Crystal	System	Method	Remark	O K-edge absorption onset at a cross section of 0.25 Mb [eV]	Intensity-weighted mean energy of the O K-edge absorption (528–548 eV) [eV]	Energy of the 1st of 4 peaks in the oxygen K-edge X-ray absorption spectrum [eV]	Photon energy of O K-edge absorption peak 2 of 4 [eV]	Photon energy at the 3rd of 4 O K-edge absorption maxima [eV]	Position of the 4th of 4 absorption peaks at the O K edge [eV]
amorphous In-Ga-Zn oxide (In:Ga:Zn = 3:2:1)	O atom (neighbours Zn at 1.92 Å (which has 5 O), In at 2.14 Å (5 O), In at 2.28 Å (6 O), In at 2.44 Å (5 O)), defect-free, quenched sample 4, 1 eV broadening, energy scale calibrated to ZnO's measured peak	r2SCAN with half a core hole	such values missed their lab check; a learned potential made the glass	531.50	538.40	534.2	536.5	540.4	544.3